Computed values

TASK predicts that Al₂O₃/In₀.₅Ga₀.₅As(110) interface with a nearby arsenic vacancy (5.0 Å into the In0.5Ga0.5As from interface 1, the upper (110) face of In0.5Ga0.5As against Al2O3, at a site bonded to 2 Ga + 2 In) (remark: one site in one model; one charge is only metastable; includes a wider rearrangement of the stack; not converged with the cell's size; the same calculation in HSE06 missed its lab check) has a thermodynamic charge transition level ε(-1/-2) referenced to the In₀.₅Ga₀.₅As valence band maximum of 1.09 eV, a thermodynamic charge transition level ε(-1/-3) referenced to the In₀.₅Ga₀.₅As valence band maximum of 0.99 eV and a thermodynamic charge transition level ε(-2/-3) referenced to the In₀.₅Ga₀.₅As valence band maximum of 0.89 eV.
RPBE//r²SCAN+rVV10 predicts that the reaction Cl* + H* → HCl(g) (recombinative desorption) at two bonded surface atoms (Ga-Cl and As-H) on otherwise clean GaAs(110) (1.35 nm² cell) (remark: not checked against measurements) has a reaction energy to the separated products of 0.72 eV, an E_rxn, adsorbed final state, no desorption of 0.82 eV and a desorption energy E_des (gaseous product) of -0.10 eV.
DFT-r2SCAN predicts that vacancy-mediated migration of cadmium in RhSi [Pnma, orthorhombic] (on Si's site, paired with a vacancy of Si, axes b < a < c) (remark: this method missed its lab check) has an activation energy of diffusion at a fixed vacancy concentration of 0.67 eV.
DFT-HSE06 gives Co on Ti's site in anatase TiO2 [I41/amd] (charge 0, spin 1/2, about C2v symmetry, nucleus: O with 1 Co at 1.92 Å and 2 Ti at 1.92 Å, 1.92 Å from the atom with the most spin) (remark: a lower, rearranged state exists; the sign means little, as η is near 1) a ¹⁷O quadrupole coupling constant of -4.27 MHz and an EFG asymmetry parameter η of 0.98.